cubic CsSnI3 (space group Pm-3m) was studied in r²SCAN, where its mass density equals 4.36 g/cm3, its ΔE vs. competing phases equals 14 meV atom⁻¹ and its cohesive energy (E_coh) equals 2.60 eV per atom.

Within r²SCAN, the yttrium copper selenide YCuSe2 (space group Pnma) is found to have a mass density of 5.49 g/cm3, a ΔE vs. competing phases of 13 meV atom⁻¹ and a cohesive energy (E_coh) of 4.69 eV per atom. Experiment gives YCuSe2 (trigonal, P-3) a density of 5.57 g/cm³ (X-ray).

Within GGA-PBE, the barium zirconium chloride BaZrCl6 (space group R-3) is found to have a mass density of 2.76 g/cm3, a ΔE vs. competing phases of 18 meV atom⁻¹ and a cohesive energy (E_coh) of 4.22 eV per atom. Measurements on BaZrCl6 (phase not stated) find a density of 3.15 g/cm³ (298 K).

Within r²SCAN, the potassium iridium germanide KIrGe3 (space group I4mm) is found to have a mass density of 7.28 g/cm3, a ΔE vs. competing phases of 111 meV atom⁻¹, a cohesive energy (E_coh) of 4.09 eV per atom and a density of states at the Fermi level of 0.49 per eV per atom.

Within r2SCAN+rVV10, the sodium magnesium aluminum sulfide NaMg3AlS5 (space group P1) is found to have a mass density of 2.65 g/cm3 and a cohesive energy (E_coh) of 4.09 eV per atom.

Within r2SCAN+rVV10, the potassium zinc sulfide K2ZnS2 (space group Ibam) is found to have a mass density of 2.69 g/cm3, a ΔE vs. competing phases of -46 meV atom⁻¹ and a cohesive energy (E_coh) of 3.21 eV per atom.

Cr(OH)3 (space group P1) was studied in r2SCAN+rVV10, where its mass density equals 3.14 g/cm3, its ΔE vs. competing phases equals 21 meV atom⁻¹ and its cohesive energy (E_coh) equals 4.33 eV per atom. Experiment gives Cr(OH)3 (amorphous) a density of 2.9 g/cm³.

CsTiF4 (space group P4/mbm) was studied in r²SCAN, where its mass density equals 4.15 g/cm3, its ΔE vs. competing phases equals 6 meV atom⁻¹ and its cohesive energy (E_coh) equals 5.00 eV per atom.

Within r2SCAN+rVV10, MnGeTe2 (space group Pmn21) is found to have a mass density of 5.54 g/cm3, a ΔE vs. competing phases of 29 meV atom⁻¹ and a cohesive energy (E_coh) of 3.42 eV per atom.

Within r2SCAN+rVV10, CsICl2 (space group Pa-3) is found to have a mass density of 3.63 g/cm3, a ΔE vs. competing phases of 23 meV atom⁻¹ and a cohesive energy (E_coh) of 2.58 eV per atom. Experimentally, CsICl2 (R-3m) has a density of 3.86 g/cm³.

Within r²SCAN, Co4Fe5Ge3O16 (space group C2) is found to have a mass density of 5.69 g/cm3, a ΔE vs. competing phases of 19 meV atom⁻¹ and a cohesive energy (E_coh) of 5.08 eV per atom.

the cesium zinc sulfide Cs2Zn3S4 (space group Ibam) was studied in r2SCAN+rVV10, where its mass density equals 4.34 g/cm3, its ΔE vs. competing phases equals -40 meV atom⁻¹ and its cohesive energy (E_coh) equals 3.29 eV per atom. As measured, it has a density of 4.22 g/cm³ (Cs2Mn3S4 type, directly measured density).

Within GGA-PBE, EuHfO3 (space group Pm-3m) is found to have a mass density of 8.82 g/cm3, a ΔE vs. competing phases of 67 meV atom⁻¹ and a cohesive energy (E_coh) of 6.77 eV per atom.

Within r²SCAN, Fe4(OH)3Cl5 (space group P1) is found to have a mass density of 3.24 g/cm3, a ΔE vs. competing phases of 37 meV atom⁻¹ and a cohesive energy (E_coh) of 3.84 eV per atom.

Within r²SCAN, Lu4BiO4Br (space group Cmmm) is found to have a mass density of 9.67 g/cm3, a ΔE vs. competing phases of 20 meV atom⁻¹ and a cohesive energy (E_coh) of 6.27 eV per atom.

Mn5Sb2O12 (space group R-3) was studied in r²SCAN, where its mass density equals 5.67 g/cm3 and its cohesive energy (E_coh) equals 4.76 eV per atom.

Within r2SCAN+U, the indium chromium oxide InCrO3 (space group Pnma) is found to have a mass density of 6.78 g/cm3 and a ΔE vs. competing phases of 39 meV atom⁻¹.

Within r²SCAN, the titanium nickel arsenide TiNiAs (space group Pnma) is found to have a mass density of 7.38 g/cm3, a cohesive energy (E_coh) of 4.89 eV per atom and a density of states at the Fermi level of 0.65 per eV per atom.

the magnesium nickel fluoride Mg3Ni2F12 (space group Cmmm) was studied in r2SCAN+U, where its mass density equals 3.70 g/cm3 and its ΔE vs. competing phases equals 29 meV atom⁻¹.

the tantalum iron boride TaFeB (space group P-62m) was studied in r²SCAN, where its mass density equals 12.49 g/cm3, its cohesive energy (E_coh) equals 6.84 eV per atom and its density of states at the Fermi level equals 0.48 per eV per atom.

Within r²SCAN, the calcium nickel rhodium oxide CaNi2RhO6 (space group C2) is found to have a mass density of 4.94 g/cm3, a ΔE vs. competing phases of 1 meV atom⁻¹ and a cohesive energy (E_coh) of 4.89 eV per atom.

Within GGA-PBE, Ti3Nb5 (space group Im-3m) is found to have a mass density of 7.15 g/cm3, a ΔE vs. competing phases of 51 meV atom⁻¹, a cohesive energy (E_coh) of 6.30 eV per atom and a density of states at the Fermi level of 1.87 per eV per atom.

Within GGA-PBE, ordered Cs0.2Li0.8Cl (space group Cmcm) is found to have a mass density of 2.35 g/cm3, a ΔE vs. competing phases of 27 meV atom⁻¹ and a cohesive energy (E_coh) of 3.31 eV per atom.

Sr2FeRhO6 (space group I4/mmm) was studied in r2SCAN+U, where its mass density equals 5.91 g/cm3 and its ΔE vs. competing phases equals 8 meV atom⁻¹.

Within GGA-PBE, Y2Te3 (space group Fddd) is found to have a mass density of 5.26 g/cm3, a ΔE vs. competing phases of -91 meV atom⁻¹ and a cohesive energy (E_coh) of 4.57 eV per atom.

the yttrium nickel iodide YNiI (space group P-3m1) was studied in r2SCAN+rVV10, where its mass density equals 5.75 g/cm3, its ΔE vs. competing phases equals -7 meV atom⁻¹, its cohesive energy (E_coh) equals 4.53 eV per atom and its density of states at the Fermi level equals 0.65 per eV per atom.

FeCo3P4 (space group Pmc21) was studied in GGA-PBE, where its mass density equals 6.48 g/cm3, its ΔE vs. competing phases equals -7 meV atom⁻¹, its cohesive energy (E_coh) equals 4.86 eV per atom and its density of states at the Fermi level equals 0.43 per eV per atom.

Within r2SCAN+rVV10, the potassium nickel bromide K2NiBr6 (space group C2/m) is found to have a mass density of 3.51 g/cm3, a ΔE vs. competing phases of 62 meV atom⁻¹ and a cohesive energy (E_coh) of 2.81 eV per atom.

Within r²SCAN, KZnIr2O6 (space group P-31m) is found to have a mass density of 6.28 g/cm3, a ΔE vs. competing phases of 135 meV atom⁻¹, a cohesive energy (E_coh) of 4.45 eV per atom and a density of states at the Fermi level of 0.44 per eV per atom.

NaMg3CrO5 (space group C2/m) was studied in r2SCAN+U, where its mass density equals 3.95 g/cm3 and its ΔE vs. competing phases equals 35 meV atom⁻¹.

Within r2SCAN+rVV10, Ca2BN2(N3) (space group C2/m) is found to have a mass density of 2.22 g/cm3 and a cohesive energy (E_coh) of 5.23 eV per atom.

the La-Cd-Al compound La2CdAl3 (space group R-3m) was studied in r²SCAN, where its mass density equals 5.62 g/cm3, its ΔE vs. competing phases equals 24 meV atom⁻¹, its cohesive energy (E_coh) equals 3.77 eV per atom and its density of states at the Fermi level equals 0.52 per eV per atom.